Relaxed structures from a DFT study of Ta on S's site in free-standing monolayer 2H-MoS2

They can include metastable forms and reference structures, such as a clean host or a free molecule. Learned potentials proposed many of the starting structures, and made any amorphous part.

A slab (Mo36S71Ta, charge -1), relaxed in r2SCAN+rVV10:
108
Lattice="19.0338 0 0 -9.5169 16.4837 0 0 0 19" pbc="T T F"
S -0.153 1.754 7.616
S 1.598 4.794 7.694
S -1.639 4.599 7.836
S 7.837 15.522 7.847
S 3.328 1.728 7.86
S 15.806 1.824 7.891
S -0.022 7.4 7.899
S 4.711 15.548 7.946
S -7.836 15.557 7.929
S 6.38 1.821 8.009
S 9.528 1.827 8.008
S 12.673 1.829 7.978
S 4.793 4.554 7.965
S 7.94 4.579 8.009
S 11.096 4.582 8.005
S 14.243 4.582 7.956
S -3.198 7.349 7.958
S 3.195 7.344 7.954
S 6.353 7.328 8.003
S 9.519 7.333 8.017
S 12.677 7.338 8.004
S -4.772 10.091 8.013
S -1.601 10.1 7.985
S 1.584 10.091 7.977
S 4.759 10.071 7.997
S 7.936 10.077 8.009
S 11.105 10.084 8.018
S -6.355 12.833 8.021
S -3.169 12.822 8.015
S -0.005 12.823 8.003
S 3.157 12.812 7.989
S 6.325 12.8 7.971
S 9.537 12.829 7.983
S -4.716 15.548 8.009
S -1.573 15.561 8.013
S 1.574 15.561 7.997
Mo 1.515 2.73 8.909
Mo -0.005 0.018 9.297
Mo -1.553 2.723 9.346
Mo -0.039 5.501 9.358
Mo 3.165 5.458 9.447
Mo 15.841 0.003 9.451
Mo 4.77 2.733 9.544
Mo 14.287 2.745 9.5
Mo 6.339 5.491 9.55
Mo 12.691 5.496 9.546
Mo 15.862 5.483 9.471
Mo -4.76 8.245 9.55
Mo -1.592 8.246 9.506
Mo 1.577 8.235 9.496
Mo 4.752 8.236 9.545
Mo -0.002 10.986 9.547
Mo 3.168 10.984 9.547
Mo 4.749 13.735 9.527
Mo 7.923 13.75 9.487
Mo -7.948 13.786 9.545
Mo 3.17 16.48 9.534
Mo 3.241 0.016 9.561
Mo 7.95 2.744 9.564
Mo 11.115 2.746 9.557
Mo 9.518 5.498 9.568
Mo 7.93 8.246 9.567
Mo 11.102 8.25 9.572
Mo -6.351 11.004 9.578
Mo -3.174 10.991 9.565
Mo 6.339 10.993 9.552
Mo 9.517 11.009 9.561
Mo -4.748 13.736 9.571
Mo -1.579 13.732 9.571
Mo 1.585 13.731 9.555
Mo -3.15 16.475 9.573
Mo 0.01 16.48 9.567
S 1.474 4.306 10.773
Ta 0.978 1.779 11.026
S 15.98 1.831 10.994
S -1.524 4.494 10.951
S -0.004 7.257 11.006
S 3.135 7.261 11.044
S 7.977 15.668 10.954
S 6.365 1.841 11.111
S 9.538 1.831 11.12
S 12.731 1.83 11.089
S 4.711 4.573 11.067
S 7.923 4.581 11.117
S 11.118 4.578 11.114
S 14.315 4.566 11.064
S -3.15 7.291 11.065
S 6.329 7.322 11.11
S 9.515 7.33 11.126
S 12.701 7.322 11.113
S -1.581 10.048 11.097
S 1.582 10.041 11.087
S -4.758 10.069 11.12
S 4.749 10.067 11.106
S 7.926 10.089 11.114
S 11.095 10.089 11.128
S -3.166 12.813 11.129
S 0.009 12.806 11.116
S 3.18 12.817 11.101
S -6.373 12.858 11.117
S 6.354 12.853 11.079
S 9.49 12.872 11.086
S -4.735 15.551 11.124
S -1.568 15.563 11.131
S 1.605 15.564 11.111
S 4.784 15.582 11.061
S -7.981 15.735 11.091
S 3.392 1.715 11.384

A slab (Mo36S71Ta, charge -1), relaxed in r2SCAN+rVV10:
108
Lattice="19.0338 0 0 -9.5169 16.4837 0 0 0 19" pbc="T T F"
S -0.002 1.822 7.702
S -7.811 15.503 7.742
S -1.575 4.608 7.823
S 1.587 4.598 7.849
S 7.807 15.531 7.797
S 3.209 1.822 7.851
S 6.34 1.841 7.95
S 12.62 1.82 7.878
S 15.842 1.824 7.866
S 4.759 4.569 7.942
S 11.084 4.577 7.935
S 14.254 4.582 7.861
S -3.176 7.327 7.897
S 3.18 7.321 7.938
S 9.508 7.316 7.947
S 12.683 7.322 7.917
S 0.01 7.366 7.889
S -4.75 10.065 7.919
S -1.578 10.085 7.924
S 1.6 10.094 7.943
S 7.921 10.06 7.938
S 11.11 10.051 7.919
S -6.322 12.79 7.893
S -3.152 12.814 7.924
S 0.009 12.826 7.948
S 6.323 12.811 7.922
S 9.529 12.789 7.867
S -4.705 15.551 7.892
S -1.575 15.568 7.943
S 1.575 15.565 7.944
S 4.754 15.59 7.945
S 9.493 1.831 7.952
S 7.919 4.573 7.961
S 6.338 7.316 7.958
S 4.755 10.071 7.955
S 3.184 12.843 7.96
Mo 9.533 16.408 9.162
Mo -1.526 2.711 9.343
Mo 1.533 2.688 9.333
Mo 14.234 2.709 9.341
Mo 3.186 0 9.388
Mo 0.003 5.501 9.399
Mo 15.867 5.47 9.42
Mo -7.925 13.74 9.403
Mo 7.961 13.723 9.41
Mo 9.512 -0.001 9.507
Mo 12.669 0.033 9.478
Mo 15.905 0.089 9.483
Mo 4.722 2.735 9.486
Mo 7.917 2.743 9.517
Mo 11.094 2.744 9.486
Mo 3.15 5.466 9.47
Mo 6.332 5.485 9.514
Mo 9.512 5.491 9.505
Mo 12.698 5.488 9.458
Mo -1.588 8.24 9.459
Mo 1.587 8.245 9.478
Mo 4.752 8.235 9.509
Mo 7.929 8.238 9.504
Mo 11.109 8.232 9.487
Mo 14.278 8.231 9.468
Mo -6.34 10.981 9.469
Mo -3.169 10.985 9.48
Mo 0.002 10.991 9.496
Mo 3.179 11.002 9.509
Mo 6.349 10.995 9.496
Mo 9.529 10.983 9.465
Mo -4.755 13.729 9.458
Mo -1.585 13.736 9.498
Mo 1.586 13.744 9.51
Mo 4.781 13.766 9.501
Mo -3.173 16.48 9.487
S -1.543 4.541 10.922
S 8.036 15.617 10.939
S -7.975 15.67 10.919
S 3.02 1.788 10.995
S 12.749 1.85 11.025
S 1.5 4.478 10.958
S 14.319 4.49 10.965
S 4.717 4.56 11.046
S 11.125 4.578 11.036
S -3.164 7.284 11.001
S -0.008 7.302 10.998
S 3.147 7.296 11.04
S 12.709 7.305 11.033
S -4.757 10.061 11.029
S -1.591 10.056 11.035
S 1.586 10.069 11.05
S 7.946 10.085 11.043
S 11.111 10.073 11.031
S -6.364 12.837 10.998
S -3.185 12.816 11.036
S 9.543 12.835 10.985
S 6.391 12.858 11.025
S -4.789 15.569 10.997
S 4.79 15.647 11.031
S 6.306 1.822 11.053
S 9.521 1.83 11.065
S 7.925 4.575 11.07
S 6.339 7.323 11.065
S 9.525 7.326 11.056
S 4.764 10.078 11.059
S -0.004 12.818 11.059
S 3.194 12.846 11.06
S -1.596 15.566 11.056
S 1.596 15.583 11.055
Ta -0.044 1.365 11.212
S 16.563 1.726 11.298

A slab (Mo36S71Ta, charge -1), relaxed in HSE06:
108
Lattice="18.902 0 0 -9.451 16.3696 0 0 0 19" pbc="T T F"
S 1.568 4.724 7.841
S 7.719 15.377 7.841
S 0.085 1.77 7.97
S 3.242 1.779 7.958
S 15.78 1.809 8.004
S -1.553 4.528 8.004
S 7.903 4.54 8.048
S 4.748 4.554 8.006
S -0.021 7.334 7.996
S 3.156 7.343 7.979
S 6.316 7.276 8.017
S 9.476 7.261 8.049
S -1.596 10.02 8.045
S 1.55 10.038 8.012
S 4.71 10.013 8.002
S 7.883 9.99 8.017
S 11.046 9.983 8.048
S -0.028 12.748 8.045
S 3.108 12.736 8.012
S 6.245 12.693 7.979
S 9.456 12.709 8.006
S -7.796 15.401 7.958
S -4.7 15.445 8.047
S 4.665 15.449 7.996
S 1.551 15.469 8.045
S 6.324 1.825 8.053
S 9.467 1.823 8.067
S 12.621 1.826 8.053
S 11.055 4.539 8.067
S 14.205 4.53 8.062
S -3.146 7.255 8.053
S 12.623 7.255 8.067
S -4.722 9.988 8.067
S -6.295 12.709 8.053
S -3.161 12.733 8.065
S -1.581 15.469 8.065
Mo 1.706 2.919 9.371
Mo 9.351 16.162 9.371
Mo -1.478 2.672 9.519
Mo 0.025 5.495 9.51
Mo 3.14 5.526 9.502
Mo 1.573 8.218 9.545
Mo 4.725 8.204 9.549
Mo 6.284 10.904 9.549
Mo 4.695 13.626 9.545
Mo 7.811 13.615 9.502
Mo 6.28 16.328 9.51
Mo 6.296 0.005 9.609
Mo 9.448 0.004 9.61
Mo 4.726 2.736 9.566
Mo 7.888 2.734 9.608
Mo 11.051 2.724 9.613
Mo 14.226 2.706 9.589
Mo -3.106 5.425 9.589
Mo 12.631 5.439 9.616
Mo 6.31 5.463 9.566
Mo 9.468 5.45 9.604
Mo -4.71 8.166 9.613
Mo -1.576 8.196 9.583
Mo 7.882 8.181 9.573
Mo 11.04 8.173 9.604
Mo -3.155 10.914 9.61
Mo -0.013 10.927 9.585
Mo 3.135 10.922 9.559
Mo 9.45 10.902 9.566
Mo 12.602 10.9 9.608
Mo -4.733 13.643 9.609
Mo -1.587 13.648 9.61
Mo 1.557 13.646 9.585
Mo 11.019 13.637 9.566
Mo -6.279 16.357 9.564
Mo 3.14 16.364 9.583
S 1.581 4.598 11.046
S 7.834 15.429 11.046
Ta 0.579 1.485 11.105
S 3.056 1.835 11.095
S 6.285 1.84 11.143
S 12.646 1.804 11.143
S 15.878 1.759 11.091
S -1.46 4.467 11.091
S 14.232 4.515 11.146
S 4.696 4.588 11.078
S 7.87 4.56 11.14
S -3.115 7.244 11.143
S 0.016 7.282 11.094
S 3.147 7.301 11.087
S 6.292 7.283 11.107
S 9.449 7.276 11.14
S -1.571 10.003 11.143
S 1.573 10.012 11.115
S 4.716 10.009 11.102
S 7.865 10.007 11.107
S 11.012 10.002 11.14
S -6.327 12.735 11.143
S -0.005 12.735 11.144
S 3.142 12.729 11.115
S 6.276 12.722 11.087
S 9.401 12.737 11.079
S 4.728 15.443 11.094
S -7.937 15.534 11.095
S -4.738 15.467 11.149
S 1.577 15.456 11.143
S 9.463 1.823 11.158
S 11.046 4.541 11.159
S 12.617 7.261 11.159
S -4.723 9.991 11.158
S -3.161 12.734 11.159
S -1.582 15.468 11.159

A slab (Mo36S71Ta, charge -1, net moment 2 μB), relaxed in HSE06:
108
Lattice="18.902 0 0 -9.451 16.3696 0 0 0 19" pbc="T T F"
S -0.021 1.821 7.746
S 15.688 1.802 7.825
S -1.556 4.621 7.818
S -7.776 15.419 7.779
S 7.778 15.402 7.777
S 3.158 1.821 7.863
S 6.297 1.821 7.926
S 9.432 1.815 7.932
S 12.548 1.802 7.878
S 4.724 4.547 7.924
S 7.868 4.545 7.938
S 11.015 4.548 7.923
S 1.577 4.551 7.875
S 14.167 4.573 7.87
S -3.15 7.295 7.908
S 0.011 7.308 7.905
S 3.151 7.27 7.932
S 6.296 7.271 7.942
S 9.446 7.273 7.936
S 12.599 7.286 7.92
S -4.721 10.008 7.929
S -1.571 10.017 7.93
S 1.58 10.013 7.938
S 4.72 9.994 7.941
S 7.871 9.994 7.93
S 11.031 9.999 7.925
S -6.288 12.72 7.91
S -3.138 12.729 7.928
S 0.002 12.733 7.94
S 3.145 12.729 7.937
S 6.288 12.709 7.911
S 9.458 12.716 7.886
S 4.693 15.45 7.903
S -4.687 15.451 7.897
S -1.567 15.457 7.932
S 1.561 15.452 7.931
Mo 9.434 16.313 9.201
Mo 17.305 2.735 9.292
Mo 3.164 0.011 9.398
Mo 15.762 0.011 9.404
Mo 1.516 2.679 9.37
Mo 14.143 2.727 9.359
Mo -3.132 5.455 9.426
Mo 0.013 5.461 9.414
Mo 7.887 13.637 9.416
Mo -7.877 13.658 9.419
Mo 6.303 -0.001 9.469
Mo 9.447 -0.001 9.483
Mo 12.594 0.001 9.461
Mo 4.701 2.724 9.455
Mo 7.864 2.726 9.483
Mo 11.017 2.723 9.463
Mo 3.136 5.433 9.459
Mo 6.293 5.45 9.484
Mo 9.448 5.455 9.48
Mo 12.607 5.46 9.451
Mo -4.723 8.186 9.469
Mo -1.572 8.191 9.463
Mo 1.577 8.187 9.473
Mo 4.72 8.176 9.488
Mo 7.874 8.182 9.485
Mo 11.028 8.185 9.476
Mo -6.3 10.918 9.472
Mo -3.148 10.916 9.48
Mo 0.001 10.916 9.486
Mo 3.152 10.915 9.488
Mo 6.3 10.91 9.478
Mo 9.454 10.915 9.462
Mo -4.723 13.644 9.459
Mo -1.574 13.642 9.484
Mo 1.574 13.642 9.487
Mo 4.731 13.646 9.466
S -1.527 4.488 10.924
S 7.931 15.534 10.927
S -7.934 15.578 10.902
S 3.051 1.807 10.968
S 6.269 1.817 11.018
S 9.451 1.821 11.027
S 12.638 1.83 10.989
S 1.517 4.454 10.966
S 4.699 4.528 11.015
S 7.871 4.543 11.031
S 11.042 4.544 11.009
S 14.207 4.51 10.961
S 3.134 7.246 11.022
S -3.139 7.251 11
S -0.001 7.255 10.995
S 6.297 7.268 11.034
S 9.455 7.273 11.028
S 12.611 7.264 11.015
S -4.727 10.003 11.021
S -1.577 9.997 11.026
S 1.576 10 11.032
S 4.727 10.001 11.032
S 7.883 10.011 11.022
S 11.026 10.01 11.018
S -3.16 12.737 11.024
S -0.001 12.734 11.035
S 3.163 12.742 11.028
S -6.32 12.761 10.997
S 6.326 12.752 11
S 9.46 12.756 10.98
S -4.748 15.473 10.988
S -1.582 15.464 11.029
S 1.582 15.467 11.026
S 4.751 15.49 10.982
S 16.107 1.758 11.113
Ta -0.342 1.419 11.254

A slab (Mo36S71Ta, charge -1), relaxed in HSE06:
108
Lattice="18.902 0 0 -9.451 16.3696 0 0 0 19" pbc="T T F"
S -0.156 1.74 7.624
S 1.587 4.766 7.699
S -1.631 4.568 7.84
S 3.312 1.709 7.857
S 15.694 1.811 7.895
S -0.022 7.35 7.902
S -7.776 15.442 7.926
S 4.679 15.442 7.95
S 7.783 15.415 7.852
S 6.333 1.809 8.013
S 9.46 1.814 8.012
S 12.584 1.816 7.982
S 4.76 4.522 7.97
S 7.885 4.546 8.012
S 11.017 4.549 8.009
S 14.142 4.55 7.96
S -3.177 7.298 7.961
S 3.173 7.294 7.956
S 6.308 7.277 8.005
S 9.452 7.28 8.019
S 12.588 7.286 8.007
S -4.739 10.02 8.014
S -1.59 10.031 7.987
S 1.573 10.021 7.98
S 4.725 10.001 7.998
S 7.88 10.005 8.011
S 11.028 10.012 8.019
S -6.311 12.741 8.021
S -3.148 12.733 8.016
S -0.006 12.735 8.005
S 3.134 12.724 7.991
S 6.28 12.711 7.972
S 9.47 12.736 7.984
S -4.685 15.441 8.013
S -1.563 15.453 8.016
S 1.562 15.453 8
Mo 1.511 2.71 8.908
Mo 0.002 0.009 9.288
Mo -1.546 2.709 9.343
Mo 15.731 0.003 9.447
Mo 3.146 5.424 9.442
Mo -0.042 5.464 9.353
Mo 4.736 2.714 9.54
Mo 14.186 2.727 9.496
Mo 15.749 5.446 9.467
Mo 6.295 5.452 9.545
Mo 12.601 5.458 9.542
Mo -4.729 8.187 9.544
Mo -1.582 8.19 9.5
Mo 1.566 8.178 9.491
Mo 4.719 8.18 9.539
Mo -0.003 10.91 9.541
Mo 3.145 10.908 9.541
Mo 6.295 10.916 9.545
Mo 4.716 13.64 9.521
Mo -7.892 13.685 9.538
Mo 7.868 13.651 9.481
Mo 3.148 16.366 9.53
Mo 3.213 0.014 9.554
Mo 7.893 2.726 9.559
Mo 11.036 2.726 9.553
Mo 9.451 5.459 9.563
Mo 7.874 8.188 9.56
Mo 11.024 8.192 9.566
Mo -6.308 10.925 9.57
Mo -3.153 10.914 9.558
Mo 9.451 10.93 9.554
Mo -4.717 13.64 9.564
Mo -1.569 13.637 9.565
Mo 1.574 13.636 9.55
Mo -3.129 16.36 9.567
Mo 0.009 16.365 9.562
S 1.464 4.281 10.758
S -1.516 4.468 10.94
S 7.924 15.556 10.938
Ta 0.96 1.769 11.016
S 15.866 1.82 10.982
S -0.006 7.208 10.992
S 3.115 7.214 11.031
S 4.752 15.474 11.048
S 6.318 1.828 11.098
S 9.47 1.818 11.108
S 12.641 1.817 11.077
S 4.678 4.543 11.053
S 7.868 4.549 11.104
S 11.039 4.546 11.101
S 14.213 4.536 11.051
S -3.13 7.241 11.051
S 6.285 7.271 11.096
S 9.448 7.279 11.112
S 12.611 7.271 11.099
S -4.725 9.999 11.105
S -1.571 9.979 11.083
S 1.57 9.972 11.073
S 4.716 9.997 11.091
S 7.87 10.018 11.099
S 11.017 10.017 11.113
S -3.145 12.724 11.114
S 0.008 12.717 11.102
S 3.158 12.729 11.087
S -6.328 12.765 11.102
S 6.31 12.763 11.065
S 9.423 12.779 11.071
S -4.705 15.442 11.108
S -1.558 15.455 11.117
S 1.593 15.457 11.098
S -7.925 15.616 11.075
S 3.378 1.697 11.376

A slab (Mo36S71Ta, charge -1), relaxed in HSE06:
108
Lattice="18.902 0 0 -9.451 16.3696 0 0 0 19" pbc="T T F"
S -0.022 1.821 7.743
S 15.691 1.805 7.829
S -1.558 4.615 7.819
S -7.775 15.42 7.776
S 7.777 15.404 7.774
S 3.16 1.821 7.858
S 6.299 1.821 7.923
S 9.433 1.815 7.929
S 12.549 1.803 7.875
S 4.725 4.547 7.92
S 7.87 4.545 7.935
S 11.016 4.549 7.922
S 1.576 4.55 7.871
S 14.166 4.579 7.864
S -3.15 7.294 7.907
S 0.01 7.306 7.902
S 3.151 7.269 7.928
S 6.297 7.271 7.938
S 9.448 7.274 7.934
S 12.599 7.288 7.919
S -4.721 10.009 7.928
S -1.571 10.017 7.928
S 1.579 10.013 7.934
S 4.72 9.994 7.937
S 7.872 9.994 7.927
S 11.032 10 7.923
S -6.288 12.721 7.909
S -3.139 12.73 7.927
S 0.002 12.733 7.938
S 3.145 12.729 7.933
S 6.288 12.709 7.906
S 9.459 12.716 7.883
S 4.693 15.45 7.899
S -4.686 15.451 7.894
S -1.566 15.457 7.93
S 1.562 15.453 7.93
Mo 9.434 16.313 9.196
Mo 17.309 2.729 9.298
Mo 3.165 0.013 9.394
Mo 15.761 0.012 9.403
Mo 1.518 2.676 9.365
Mo 14.143 2.736 9.352
Mo -3.134 5.453 9.424
Mo 0.012 5.459 9.411
Mo 12.608 5.462 9.45
Mo 7.887 13.637 9.411
Mo -7.878 13.66 9.418
Mo 6.303 0 9.466
Mo 9.448 0 9.481
Mo 12.596 0.001 9.459
Mo 4.703 2.724 9.451
Mo 7.865 2.726 9.48
Mo 11.018 2.723 9.461
Mo 3.136 5.433 9.455
Mo 6.293 5.451 9.481
Mo 9.449 5.455 9.478
Mo -4.722 8.187 9.468
Mo -1.572 8.19 9.461
Mo 1.577 8.187 9.47
Mo 4.72 8.176 9.484
Mo 7.875 8.183 9.482
Mo 11.028 8.186 9.475
Mo -6.3 10.919 9.471
Mo -3.148 10.916 9.478
Mo 0.001 10.916 9.484
Mo 3.152 10.914 9.484
Mo 6.3 10.91 9.473
Mo 9.455 10.916 9.46
Mo -4.723 13.645 9.458
Mo -1.574 13.643 9.483
Mo 1.574 13.642 9.484
Mo 4.732 13.645 9.462
S -1.528 4.488 10.923
S 7.932 15.534 10.922
S -7.934 15.583 10.901
S 3.052 1.808 10.964
S 6.27 1.817 11.015
S 9.452 1.822 11.025
S 12.642 1.832 10.984
S 1.517 4.452 10.962
S 4.699 4.528 11.011
S 7.871 4.544 11.028
S 11.042 4.544 11.007
S 14.208 4.511 10.961
S 3.134 7.246 11.017
S -3.139 7.251 10.998
S 0 7.254 10.992
S 6.296 7.269 11.03
S 9.455 7.274 11.026
S 12.61 7.266 11.014
S -4.727 10.004 11.02
S -1.576 9.997 11.024
S 1.576 9.999 11.028
S 4.728 10.001 11.028
S 7.882 10.012 11.019
S 11.026 10.012 11.017
S -3.159 12.738 11.022
S 0 12.734 11.033
S 3.164 12.742 11.024
S -6.321 12.762 10.996
S 6.326 12.752 10.995
S 9.459 12.757 10.977
S -4.748 15.475 10.986
S -1.581 15.465 11.027
S 1.583 15.468 11.024
S 4.752 15.489 10.98
S 16.129 1.744 11.131
Ta -0.328 1.409 11.257

A slab (Mo36S71Ta, charge -2, net moment 1 μB), relaxed in r2SCAN+rVV10:
108
Lattice="19.0338 0 0 -9.5169 16.4837 0 0 0 19" pbc="T T F"
S -0.139 1.756 7.608
S 1.596 4.791 7.665
S 3.334 1.737 7.816
S -1.633 4.6 7.815
S 7.828 15.523 7.82
S 15.811 1.825 7.872
S 4.793 4.553 7.94
S 14.247 4.582 7.936
S -3.195 7.347 7.935
S 3.194 7.349 7.922
S -0.022 7.403 7.872
S 6.319 12.798 7.942
S 9.532 12.828 7.948
S 4.707 15.549 7.922
S -7.831 15.558 7.908
S 6.375 1.821 7.991
S 9.526 1.827 7.989
S 12.675 1.83 7.959
S 7.941 4.577 7.985
S 11.097 4.581 7.985
S 6.352 7.328 7.975
S 9.519 7.331 7.991
S 12.68 7.336 7.981
S -4.766 10.088 7.988
S -1.598 10.101 7.961
S 1.583 10.094 7.951
S 4.756 10.072 7.968
S 7.933 10.076 7.979
S 11.106 10.084 7.99
S -6.332 12.823 7.979
S -3.165 12.825 7.992
S -0.006 12.825 7.981
S 3.153 12.813 7.963
S -4.724 15.557 7.996
S -1.578 15.563 7.996
S 1.57 15.562 7.978
Mo 1.539 2.732 8.9
Mo 19.008 0.003 9.276
Mo -1.543 2.728 9.327
Mo -0.032 5.506 9.333
Mo 15.839 -0.001 9.427
Mo -3.167 5.484 9.45
Mo 3.161 5.467 9.415
Mo 3.237 0.058 9.541
Mo 4.759 2.731 9.521
Mo 7.948 2.748 9.543
Mo 11.115 2.746 9.537
Mo 14.29 2.746 9.478
Mo 6.341 5.492 9.523
Mo 9.518 5.498 9.545
Mo 12.694 5.495 9.524
Mo -4.758 8.244 9.526
Mo -1.59 8.248 9.482
Mo 1.579 8.238 9.467
Mo 4.749 8.238 9.516
Mo 7.929 8.247 9.539
Mo 11.101 8.251 9.544
Mo -6.347 11.005 9.546
Mo -3.169 10.992 9.54
Mo -0.001 10.987 9.523
Mo 3.167 10.986 9.52
Mo 6.335 10.992 9.522
Mo 9.513 11.012 9.526
Mo -4.747 13.731 9.547
Mo 1.584 13.73 9.534
Mo 4.746 13.731 9.5
Mo -7.923 13.762 9.489
Mo 7.911 13.753 9.459
Mo 0.008 16.481 9.548
Mo 3.168 16.48 9.512
Mo -1.578 13.73 9.551
Mo -3.155 16.477 9.555
S 1.484 4.319 10.745
S -1.514 4.497 10.93
S 7.966 15.658 10.934
Ta 0.971 1.782 11.02
S 15.987 1.83 10.97
S 4.705 4.579 11.038
S 14.319 4.567 11.041
S -3.147 7.293 11.042
S 0 7.261 10.98
S 3.135 7.265 11.016
S 9.501 12.882 11.044
S 4.782 15.577 11.036
S 6.358 1.844 11.09
S 9.535 1.832 11.1
S 12.733 1.83 11.067
S 7.921 4.585 11.093
S 11.118 4.58 11.091
S 6.328 7.324 11.081
S 9.514 7.333 11.099
S 12.7 7.324 11.087
S -1.579 10.049 11.073
S 1.583 10.042 11.061
S -4.757 10.071 11.093
S 4.748 10.066 11.077
S 7.926 10.093 11.084
S 11.092 10.095 11.093
S -3.166 12.814 11.105
S 0.01 12.805 11.094
S 3.179 12.816 11.077
S 6.351 12.849 11.051
S -6.372 12.856 11.088
S -4.747 15.556 11.098
S -1.572 15.564 11.111
S 1.604 15.564 11.089
S -8.023 15.802 11.084
S 3.39 1.73 11.392

A slab (Mo36S71Ta, charge -2, net moment 1 μB), relaxed in r2SCAN+rVV10:
108
Lattice="19.0338 0 0 -9.5169 16.4837 0 0 0 19" pbc="T T F"
S 1.571 4.766 7.828
S 7.761 15.485 7.828
S 3.265 1.788 7.944
S -7.848 15.507 7.944
S 0.089 1.779 7.984
S 6.378 1.828 8.045
S 15.889 1.818 8.002
S -1.562 4.56 8.002
S 4.775 4.581 8
S 7.958 4.569 8.044
S 6.357 7.325 8.012
S 9.541 7.311 8.045
S -0.021 7.387 7.995
S 3.177 7.399 7.97
S -1.602 10.089 8.045
S 1.562 10.108 8.01
S 4.741 10.082 7.998
S 7.937 10.061 8.012
S 11.124 10.053 8.044
S -6.326 12.792 8.045
S -0.023 12.833 8.045
S 3.129 12.823 8.01
S 6.283 12.778 7.97
S 9.523 12.803 8
S -4.718 15.543 8.038
S 1.564 15.573 8.045
S 4.694 15.554 7.995
S 9.536 1.832 8.066
S 12.708 1.835 8.05
S 11.131 4.568 8.065
S 14.305 4.561 8.059
S -3.167 7.306 8.05
S 12.712 7.306 8.065
S -4.75 10.055 8.066
S -3.174 12.815 8.064
S -1.584 15.57 8.064
Mo 1.736 2.96 9.362
Mo 9.407 16.248 9.362
Mo -1.49 2.691 9.527
Mo 0.025 5.534 9.514
Mo 3.151 5.571 9.498
Mo 1.586 8.276 9.55
Mo 4.728 13.717 9.55
Mo 7.854 13.715 9.498
Mo 6.323 16.44 9.514
Mo 6.348 0 9.612
Mo 9.519 -0.001 9.617
Mo 4.766 2.736 9.56
Mo 7.943 2.748 9.61
Mo 11.129 2.741 9.619
Mo 14.324 2.72 9.592
Mo -3.126 5.465 9.592
Mo 6.35 5.496 9.566
Mo 9.533 5.487 9.607
Mo 12.719 5.476 9.619
Mo -4.741 8.221 9.619
Mo 7.936 8.237 9.575
Mo 11.116 8.229 9.607
Mo -1.586 8.253 9.589
Mo 4.755 8.261 9.551
Mo -3.171 10.986 9.617
Mo -0.009 11 9.594
Mo 3.157 10.997 9.566
Mo 6.326 10.98 9.551
Mo 9.517 10.982 9.566
Mo 12.693 10.976 9.611
Mo -7.919 13.734 9.561
Mo -4.757 13.732 9.612
Mo -1.591 13.738 9.617
Mo 1.571 13.737 9.594
Mo -6.305 16.459 9.559
Mo 3.162 16.477 9.589
Ta 0.592 1.49 11.083
S 3.07 1.844 11.095
S 15.99 1.773 11.102
S -1.472 4.496 11.103
S 1.591 4.626 11.057
S 4.723 4.607 11.077
S 7.921 4.589 11.148
S 0.018 7.332 11.107
S 6.334 7.33 11.115
S 3.169 7.351 11.099
S 1.587 10.079 11.13
S 4.75 10.077 11.114
S 7.921 10.079 11.115
S 11.088 10.074 11.148
S 3.167 12.815 11.13
S 6.321 12.81 11.098
S 9.474 12.835 11.077
S 4.761 15.548 11.107
S 7.891 15.538 11.057
S -7.995 15.649 11.096
S 6.329 1.847 11.152
S 9.53 1.833 11.17
S 12.735 1.815 11.157
S 14.335 4.543 11.156
S 11.123 4.572 11.171
S -3.137 7.293 11.157
S 9.514 7.326 11.15
S 12.704 7.311 11.171
S -4.755 10.06 11.17
S -1.579 10.07 11.159
S -6.366 12.825 11.152
S -3.178 12.818 11.172
S -0.001 12.82 11.16
S -4.763 15.569 11.158
S -1.588 15.572 11.172
S 1.591 15.561 11.159
